Simulation summary

| crystal | system | method | remark | result |
|---|---|---|---|---|
| isolated neutral Se–Te atom pair | lowest-lying state found, rV(r)/(Z_1Z_2) in atomic units | scalar-relativistic r2SCAN | not checked against measurements | screening function φ(0.3 Å) 0.123; screening function φ(0.35 Å) 0.0977; screening function φ(0.4 Å) 0.0785; screening function φ(0.45 Å) 0.0622; screening function φ(0.5 Å) 0.0501; screening function φ(0.6 Å) 0.0342 |
| isolated neutral Si–Sb atom pair | lowest-lying state found, rV(r)/(Z_1Z_2) in atomic units | scalar-relativistic r2SCAN | not checked against measurements | screening function φ(2.2 Å) -0.000577 |
| isolated neutral Zn–Hf atom pair | lowest-lying state found, rV(r)/(Z_1Z_2) in atomic units | scalar-relativistic r2SCAN | not checked against measurements; lacks spin-orbit coupling, which matters here | screening function φ(1 Å) 0.00500; screening function φ(1.1 Å) 0.00346; screening function φ(1.2 Å) 0.00240; screening function φ(1.3 Å) 0.00168; screening function φ(1.4 Å) 0.00119; screening function φ(1.5 Å) 0.000845 |
| isolated neutral Be–Tc atom pair | lowest-lying state found, rV(r)/(Z_1Z_2) in atomic units | scalar-relativistic r2SCAN | not checked against measurements; r2SCAN's free Tc atom has a configuration that isn't the lowest in CCSD(T) | screening function φ(0.7 Å) 0.0376; screening function φ(0.8 Å) 0.0261; screening function φ(0.9 Å) 0.0177; screening function φ(1 Å) 0.0120; screening function φ(1.1 Å) 0.00809; screening function φ(1.2 Å) 0.00528 |
| an isolated pair of neutral Cr and Ag atoms | lowest electronic state found, the interaction energy over the bare nuclei's repulsion | scalar-relativistic r2SCAN | not checked against measurements | screening function φ(1.2 Å) 0.00399; screening function φ(1.3 Å) 0.00284; screening function φ(1.4 Å) 0.00197; screening function φ(1.5 Å) 0.00135; screening function φ(1.6 Å) 0.000909; screening function φ(1.8 Å) 0.000356 |
| isolated neutral Na–Nb atom pair | lowest-lying state found, rV(r)/(Z_1Z_2) in atomic units | scalar-relativistic r2SCAN | not checked against measurements | screening function φ(1.8 Å) 0.00108; screening function φ(2 Å) 0.000547; screening function φ(2.2 Å) 0.000208; screening function φ(2.4 Å) 3.34e-06; screening function φ(2.6 Å) -0.000147 |
| isolated neutral Co–Rh atom pair | lowest-lying state found, rV(r)/(Z_1Z_2) in atomic units | scalar-relativistic r2SCAN | not checked against measurements; r2SCAN's free Co atom has a configuration that isn't the lowest in CCSD(T) | screening function φ(1.5 Å) 0.000540; screening function φ(1.6 Å) 0.000226; screening function φ(1.8 Å) -0.000153; screening function φ(2 Å) -0.000292 |
| isolated neutral K–Rb atom pair | lowest-lying state found, rV(r)/(Z_1Z_2) in atomic units | scalar-relativistic r2SCAN | not checked against measurements | screening function φ(0.6 Å) 0.0445; screening function φ(0.7 Å) 0.0327; screening function φ(0.8 Å) 0.0248; screening function φ(0.9 Å) 0.0188; screening function φ(1 Å) 0.0141; screening function φ(1.1 Å) 0.0108 |